PBE0-D3(BJ) on r²SCAN+rVV10 geometries gives one Kr atom in a-HfAl2O5 (lowest-energy solute site in one amorphous cell, centred 2.19 Å from the nearest atom of the solute-free host, minimum solute–host separation r(Kr–O) = 2.75 Å) (remark: not checked against measurements; a learned potential made the glass) a solution energy E_sol (gas-phase reference, negative = bound) of 1.59 eV.